Ti4P3 [I-43d] / r2SCAN+rVV10//rev-vdW-DF2 (remark: not checked against measurements) / formation enthalpy at 298 K including harmonic vibrational contributions, with solid Ti and black phosphorus as reference states: -1.282 eV per atom
Cu4Al [P2_13, No. 198] / RPBE//rev-vdW-DF2 / ΔH_f(298 K), harmonic approximation: -0.120 eV per atom
Pt2Al3 [P-3m1, No. 164] / r2SCAN+rVV10//rev-vdW-DF2 / ΔH_f(298 K), harmonic approximation: -1.053 eV per atom
nickel trifluoride [R-3, No. 148] / RPBE//rev-vdW-DF2 (remark: not checked against measurements; open d shells are described poorly without a U) / ΔH_f(298 K) from Ni(s) and F2(g, 1 bar), harmonic approximation: -1.459 eV per atom